When KCdP (space group P4/nmm) is calculated with r²SCAN+rVV10, the ΔEf is -0.5 eV atom⁻¹.
When the magnesium aluminum boride Mg₂AlB₄ (space group Immm) is calculated with r²SCAN, the ΔEf is 0.0 eV atom⁻¹.